First-principles data

- CuW₂ (P6₃/mmc): LAK electronic DOS in a window of about ±0.2 eV centered on the Fermi energy 0.548 states/eV per atom
- Ag₂Pt₅Zr (I4/mmm): MACE-MPA-0 (machine-learned potential) modulus of rigidity (Hill average) 59.40 GPa, VRH-averaged elastic modulus E 157.9 GPa, c11 215.6 GPa, c12 137.4 GPa, c13 122.8 GPa, c33 196.3 GPa
- ZnAu₅ (P6̄2m): TM electronic DOS in a window of about ±0.2 eV centered on the Fermi energy 0.276 states/eV per atom
- MnNiZn4Cd2 (P4/mmm): EV93 net spin moment 0.40 μ_B/atom